compound; symmetry; case; theory; remark; defect formation enthalpy ΔHf [eV]
La₂PdSi₃; Fmmm; neutral missing lanthanum atom (VLa) (next to 4 Pd and 8 Si), 24-atom cell, from the pure elements; HSE06; doubtful: it includes the strain energy of another functional's geometry; 4.33